First-principles data

SiBr$_{4}$ adsorbed on the Si-terminated TiSi(210) surface (b < c < a) / rev-vdW-DF2 (remark: this method missed its lab check on binding energies) / ΔG$_{ads}$ (harmonic approximation, 200 °C, 10 Pa) 0.48 eV / ΔG$_{ads}$ (harmonic approximation, 300 °C, 10 Pa) 0.73 eV / ΔG$_{ads}$ (harmonic approximation, 400 °C, 10 Pa) 0.98 eV
F adatom on Ru(0001) / optB88-vdW//rev-vdW-DF2 (remark: the same calculation in rev-vdW-DF2 missed its lab check on binding energies) / ΔG$_{ads}$ (harmonic approximation, 200 °C, 10 Pa) -3.26 eV / ΔG$_{ads}$ (harmonic approximation, 300 °C, 10 Pa) -3.06 eV / ΔG$_{ads}$ (harmonic approximation, 400 °C, 10 Pa) -2.86 eV
NiF$_{2}$/NiSi(010) (Ni/Si-terminated, axis convention b < a < c) / optB88-vdW//rev-vdW-DF2 (remark: the same calculation in rev-vdW-DF2 missed its lab check on binding energies; some starts fell apart, so it may be short-lived) / ΔG$_{ads}$ (harmonic approximation, 200 °C, 10 Pa) -2.01 eV / ΔG$_{ads}$ (harmonic approximation, 300 °C, 10 Pa) -1.76 eV / ΔG$_{ads}$ (harmonic approximation, 400 °C, 10 Pa) -1.50 eV
SiH$_{3}$N(C(CH$_{3}$)(NCH$_{3}$))(CH$_{3}$) adsorbed on the mixed Co/Si-terminated CoSi(100) surface / RPBE//rev-vdW-DF2 (remark: the same calculation in rev-vdW-DF2 missed its lab check on binding energies; some starts fell apart, so it may be short-lived) / ΔG$_{ads}$ (harmonic approximation, 200 °C, 10 Pa) 0.59 eV / ΔG$_{ads}$ (harmonic approximation, 300 °C, 10 Pa) 0.92 eV / ΔG$_{ads}$ (harmonic approximation, 400 °C, 10 Pa) 1.25 eV
SiH3OC(CH3)(CHC(CH3)(O)) adsorbed on Si-terminated CoSi2(111) / optB88-vdW//rev-vdW-DF2 (remark: the same calculation in rev-vdW-DF2 missed its lab check on binding energies; a lower, chelated state may have been missed) / ΔG$_{ads}$ (harmonic approximation, 200 °C, 10 Pa) 0.20 eV / ΔG$_{ads}$ (harmonic approximation, 300 °C, 10 Pa) 0.49 eV / ΔG$_{ads}$ (harmonic approximation, 400 °C, 10 Pa) 0.79 eV
iodine adatom on the (111) face of Al$_{3}$Sc with both aluminum and scandium in the terminating layer / RPBE//rev-vdW-DF2 (remark: the same calculation in rev-vdW-DF2 missed its lab check on binding energies) / ΔG$_{ads}$ (harmonic approximation, 200 °C, 10 Pa) -1.54 eV / ΔG$_{ads}$ (harmonic approximation, 300 °C, 10 Pa) -1.33 eV / ΔG$_{ads}$ (harmonic approximation, 400 °C, 10 Pa) -1.13 eV
CH$_{3}$OH/C54-TiSi$_{2}$(111) (Si-terminated) / r2SCAN+rVV10//rev-vdW-DF2 (remark: the same calculation in rev-vdW-DF2 missed its lab check on binding energies) / ΔG$_{ads}$ (harmonic approximation, 200 °C, 10 Pa) 0.65 eV / ΔG$_{ads}$ (harmonic approximation, 300 °C, 10 Pa) 0.89 eV / ΔG$_{ads}$ (harmonic approximation, 400 °C, 10 Pa) 1.12 eV
adsorbed cyclo-CH$_{2}$CHCHCH$_{2}$CHCHCHCH on the (111) surface of copper / optB88-vdW//rev-vdW-DF2 (remark: the same calculation in rev-vdW-DF2 missed its lab check on binding energies) / ΔG$_{ads}$ (harmonic approximation, 200 °C, 10 Pa) 0.55 eV / ΔG$_{ads}$ (harmonic approximation, 300 °C, 10 Pa) 0.82 eV / ΔG$_{ads}$ (harmonic approximation, 400 °C, 10 Pa) 1.09 eV
BH$_{2}$Br adsorbed on the Mo(321) surface / optB88-vdW//rev-vdW-DF2 (remark: the same calculation in rev-vdW-DF2 missed its lab check on binding energies; some starts fell apart, so it may be short-lived) / ΔG$_{ads}$ (harmonic approximation, 200 °C, 10 Pa) -1.54 eV / ΔG$_{ads}$ (harmonic approximation, 300 °C, 10 Pa) -1.28 eV / ΔG$_{ads}$ (harmonic approximation, 400 °C, 10 Pa) -1.02 eV
Ir(Me-amd)(CO)2 adsorbed on Si-terminated IrSi(011) (axes b < a < c), Me-amd: N,N'-dimethylacetamidinate / RPBE//rev-vdW-DF2 (remark: the same calculation in rev-vdW-DF2 missed its lab check on binding energies) / ΔG$_{ads}$ (harmonic approximation, 200 °C, 10 Pa) 0.29 eV / ΔG$_{ads}$ (harmonic approximation, 300 °C, 10 Pa) 0.64 eV / ΔG$_{ads}$ (harmonic approximation, 400 °C, 10 Pa) 0.99 eV
CH$_{2}$CO adsorbed on the Ir(111) surface / rev-vdW-DF2 (remark: this method missed its lab check on binding energies) / ΔG$_{ads}$ (harmonic approximation, 200 °C, 10 Pa) -0.44 eV / ΔG$_{ads}$ (harmonic approximation, 300 °C, 10 Pa) -0.16 eV / ΔG$_{ads}$ (harmonic approximation, 400 °C, 10 Pa) 0.12 eV
WCl4 adsorbed on W(110) / optB88-vdW//rev-vdW-DF2 (remark: the same calculation in rev-vdW-DF2 missed its lab check on binding energies) / ΔG$_{ads}$ (harmonic approximation, 200 °C, 10 Pa) -3.81 eV / ΔG$_{ads}$ (harmonic approximation, 300 °C, 10 Pa) -3.51 eV / ΔG$_{ads}$ (harmonic approximation, 400 °C, 10 Pa) -3.22 eV
SiHCl$_{3}$ on Si-terminated Mo$_{3}$Si(110) / rev-vdW-DF2 (remark: this method missed its lab check on binding energies) / ΔG$_{ads}$ (harmonic approximation, 200 °C, 10 Pa) 0.69 eV / ΔG$_{ads}$ (harmonic approximation, 300 °C, 10 Pa) 0.93 eV / ΔG$_{ads}$ (harmonic approximation, 400 °C, 10 Pa) 1.16 eV
CH$_{3}$ adsorbed on the Si-terminated HfSi(210) surface (b < c < a) / rev-vdW-DF2 (remark: this method missed its lab check on binding energies) / ΔG$_{ads}$ (harmonic approximation, 200 °C, 10 Pa) -0.70 eV / ΔG$_{ads}$ (harmonic approximation, 300 °C, 10 Pa) -0.45 eV / ΔG$_{ads}$ (harmonic approximation, 400 °C, 10 Pa) -0.20 eV
Al(CH$_{3}$CH(CH$_{2}$)CH$_{3}$)2Br* on Al-terminated Al$_{3}$Ta(110) / r2SCAN+rVV10//rev-vdW-DF2 (remark: the same calculation in rev-vdW-DF2 missed its lab check on binding energies; some starts fell apart, so it may be short-lived) / ΔG$_{ads}$ (harmonic approximation, 200 °C, 10 Pa) -0.38 eV / ΔG$_{ads}$ (harmonic approximation, 300 °C, 10 Pa) -0.07 eV / ΔG$_{ads}$ (harmonic approximation, 400 °C, 10 Pa) 0.23 eV
CH$_{3}$F adsorbed on Ni-terminated δ-Ni$_{2}$Si(100) (axes b < a < c) / optB88-vdW//rev-vdW-DF2 (remark: the same calculation in rev-vdW-DF2 missed its lab check on binding energies) / ΔG$_{ads}$ (harmonic approximation, 200 °C, 10 Pa) 0.64 eV / ΔG$_{ads}$ (harmonic approximation, 300 °C, 10 Pa) 0.84 eV / ΔG$_{ads}$ (harmonic approximation, 400 °C, 10 Pa) 1.04 eV
SiH$_{3}$Br on Si-terminated TaSi$_{2}$(10$\bar{1}$2) / r2SCAN+rVV10//rev-vdW-DF2 (remark: the same calculation in rev-vdW-DF2 missed its lab check on binding energies) / ΔG$_{ads}$ (harmonic approximation, 200 °C, 10 Pa) 0.77 eV / ΔG$_{ads}$ (harmonic approximation, 300 °C, 10 Pa) 0.99 eV / ΔG$_{ads}$ (harmonic approximation, 400 °C, 10 Pa) 1.20 eV
CH3NCH2 adsorbed on Si-terminated tetragonal WSi2(112) / rev-vdW-DF2 (remark: this method missed its lab check on binding energies; the surface itself rearranges) / ΔG$_{ads}$ (harmonic approximation, 200 °C, 10 Pa) -0.35 eV / ΔG$_{ads}$ (harmonic approximation, 300 °C, 10 Pa) -0.08 eV / ΔG$_{ads}$ (harmonic approximation, 400 °C, 10 Pa) 0.19 eV
HF adsorbate on the Si termination of hexagonal MoSi$_{2}$(10$\bar{1}$1) / rev-vdW-DF2 (remark: this method missed its lab check on binding energies) / ΔG$_{ads}$ (harmonic approximation, 200 °C, 10 Pa) 0.69 eV / ΔG$_{ads}$ (harmonic approximation, 300 °C, 10 Pa) 0.87 eV / ΔG$_{ads}$ (harmonic approximation, 400 °C, 10 Pa) 1.06 eV
Al(N(CH3)2)2Cp adsorbed on Al-terminated Al3Ti(110) / r2SCAN+rVV10//rev-vdW-DF2 (remark: the same calculation in rev-vdW-DF2 missed its lab check on binding energies) / ΔG$_{ads}$ (harmonic approximation, 200 °C, 10 Pa) -1.14 eV / ΔG$_{ads}$ (harmonic approximation, 300 °C, 10 Pa) -0.80 eV / ΔG$_{ads}$ (harmonic approximation, 400 °C, 10 Pa) -0.46 eV
Ru(CO)4 adsorbed on Al-terminated RuAl(100) / RPBE//rev-vdW-DF2 (remark: the same calculation in rev-vdW-DF2 missed its lab check on binding energies) / ΔG$_{ads}$ (harmonic approximation, 200 °C, 10 Pa) -0.62 eV / ΔG$_{ads}$ (harmonic approximation, 300 °C, 10 Pa) -0.34 eV / ΔG$_{ads}$ (harmonic approximation, 400 °C, 10 Pa) -0.07 eV
N$_{2}$H$_{4}$ adsorbate on the Hf/N-terminated HfN(100) facet / RPBE//rev-vdW-DF2 (remark: the same calculation in rev-vdW-DF2 missed its lab check on binding energies; the program warned about an electronic state) / ΔG$_{ads}$ (harmonic approximation, 200 °C, 10 Pa) 0.68 eV / ΔG$_{ads}$ (harmonic approximation, 300 °C, 10 Pa) 0.94 eV / ΔG$_{ads}$ (harmonic approximation, 400 °C, 10 Pa) 1.19 eV
CH$_{2}$NH adsorbed at the Ru/Si-terminated (110) face of CsCl-type RuSi / rev-vdW-DF2 (remark: this method missed its lab check on binding energies) / ΔG$_{ads}$ (harmonic approximation, 200 °C, 10 Pa) 0.12 eV / ΔG$_{ads}$ (harmonic approximation, 300 °C, 10 Pa) 0.39 eV / ΔG$_{ads}$ (harmonic approximation, 400 °C, 10 Pa) 0.67 eV
Al(CH$_{3}$)F$_{2}$ adsorbate on the Al/Ni-terminated NiAl(110) facet / optB88-vdW//rev-vdW-DF2 (remark: the same calculation in rev-vdW-DF2 missed its lab check on binding energies) / ΔG$_{ads}$ (harmonic approximation, 200 °C, 10 Pa) -0.46 eV / ΔG$_{ads}$ (harmonic approximation, 300 °C, 10 Pa) -0.20 eV / ΔG$_{ads}$ (harmonic approximation, 400 °C, 10 Pa) 0.07 eV
HCN adsorbed on Al/Co-terminated CoAl(110) / rev-vdW-DF2 (remark: this method missed its lab check on binding energies) / ΔG$_{ads}$ (harmonic approximation, 200 °C, 10 Pa) -1.03 eV / ΔG$_{ads}$ (harmonic approximation, 300 °C, 10 Pa) -0.77 eV / ΔG$_{ads}$ (harmonic approximation, 400 °C, 10 Pa) -0.51 eV
Al(CH$_{3}$)$_{3}$ adsorbed on the Rh(111) surface / rev-vdW-DF2 (remark: this method missed its lab check on binding energies) / ΔG$_{ads}$ (harmonic approximation, 200 °C, 10 Pa) -0.86 eV / ΔG$_{ads}$ (harmonic approximation, 300 °C, 10 Pa) -0.58 eV / ΔG$_{ads}$ (harmonic approximation, 400 °C, 10 Pa) -0.31 eV
HCN adsorbed on Al-terminated θ-CuAl2(001) / RPBE//rev-vdW-DF2 (remark: the same calculation in rev-vdW-DF2 missed its lab check on binding energies; the surface itself rearranges) / ΔG$_{ads}$ (harmonic approximation, 200 °C, 10 Pa) 0.15 eV / ΔG$_{ads}$ (harmonic approximation, 300 °C, 10 Pa) 0.41 eV / ΔG$_{ads}$ (harmonic approximation, 400 °C, 10 Pa) 0.67 eV
NbBr$_{4}$ on Si-terminated NbSi$_{2}$(10$\bar{1}$2) / r2SCAN+rVV10//rev-vdW-DF2 (remark: the same calculation in rev-vdW-DF2 missed its lab check on binding energies) / ΔG$_{ads}$ (harmonic approximation, 200 °C, 10 Pa) -1.82 eV / ΔG$_{ads}$ (harmonic approximation, 300 °C, 10 Pa) -1.53 eV / ΔG$_{ads}$ (harmonic approximation, 400 °C, 10 Pa) -1.23 eV
CH$_{2}$CO adsorbed on the Co(0001) surface / rev-vdW-DF2 (remark: this method missed its lab check on binding energies) / ΔG$_{ads}$ (harmonic approximation, 200 °C, 10 Pa) -0.14 eV / ΔG$_{ads}$ (harmonic approximation, 300 °C, 10 Pa) 0.13 eV / ΔG$_{ads}$ (harmonic approximation, 400 °C, 10 Pa) 0.39 eV
Ni(acac)2 adsorbed on Si-terminated NiSi2(111), acac: acetylacetonate / r2SCAN+rVV10//rev-vdW-DF2 (remark: the same calculation in rev-vdW-DF2 missed its lab check on binding energies) / ΔG$_{ads}$ (harmonic approximation, 200 °C, 10 Pa) -0.99 eV / ΔG$_{ads}$ (harmonic approximation, 300 °C, 10 Pa) -0.70 eV / ΔG$_{ads}$ (harmonic approximation, 400 °C, 10 Pa) -0.41 eV
IrI3 adsorbed on Al/Ir-terminated IrAl(110) / r2SCAN+rVV10//rev-vdW-DF2 (remark: the same calculation in rev-vdW-DF2 missed its lab check on binding energies; some starts fell apart, so it may be short-lived) / ΔG$_{ads}$ (harmonic approximation, 200 °C, 10 Pa) -4.79 eV / ΔG$_{ads}$ (harmonic approximation, 300 °C, 10 Pa) -4.49 eV / ΔG$_{ads}$ (harmonic approximation, 400 °C, 10 Pa) -4.18 eV